| formula | symmetry | system | method | remark | result |
|---|---|---|---|---|---|
| rhombohedral ordered Mg0.25Cd0.5Hg0.25Te | R3m | - | DFT (PBEsol) | - | elastic Debye temperature 156.4 K |
| Mg3InAlN4 | Cc | neutral N vacancy (next to 2 Al and 3 Mg), 36-atom cell, from the pure elements | DFT-LDA | doubtful: it includes the strain energy of another functional's geometry | formation energy 4.54 eV |
| rhombohedral ordered Hf0.5Zr1.5IrGa3 | R3m | - | r2SCAN meta-GGA | - | volume 16.6 Å³ per atom |
| Bi2 F12 Zn1 | - | O_F center (site 2 of 6) in a sheet, 2.78% O | DFT (PBEsol) | - | ionization energy 9.75 eV |
| trigonal Al1 Ba3 O9 Sn2 | P-3m1 | - | DFT (PBEsol) | - | density of states within about 0.4 eV of the Fermi level 0.590 states/eV per atom |
| InAl4P2As3 | I-4m2 | Zn substituting for In, 1 in 5 | DFT (PBEsol) | doubtful: the moment doesn't fit the electron count, so bands are partly filled on this k-mesh | net spin moment of the cell 0.546 μB; largest spin moment on one atom 0.032 μB |
| orthorhombic Co1 Fe4 Ni3 Pt4 | Imm2 | - | EAM (force field) | - | volume 11.8 Å³ per atom |
| triclinic ordered Ga1.5Al0.5NP | P1 | Ga_P^{0} center (site 2 of 4), 32-atom cell | HSE06 hybrid DFT | - | theoretical gap between filled and empty levels 0.000 eV |
| hexagonal Mn3 Sn1 | P63/mmc | (0001) face, 6.4 Å film | DFT (PBEsol) | - | density of states within about 0.2 eV of the Fermi level 1.377 states/eV per atom; spin polarisation near the Fermi level 1.91 %; largest spin moment on one atom 2.244 μB |
| trigonal ordered Mg0.375Cd0.25Zn0.375O | P3m1 | Zn_Mg^{0} center (site 3 of 3), 48-atom cell, from the pure elements | HSE06 hybrid DFT | doubtful: it includes the strain energy of another functional's geometry | formation energy 2.36 eV |
| monoclinic Ba2 Ca1 Cd1 Se8 Ti2 | Pm | - | DFT-LDA | - | hole mass (harmonic mean over directions) 1.041 m_e |
| tetragonal Ag1 Ga1 Pd1 Pt1 | P4mm | Zn_Pt center, 10% Zn | DFT (PBEsol) | - | density of states within about 0.4 eV of the Fermi level 0.298 states/eV per atom |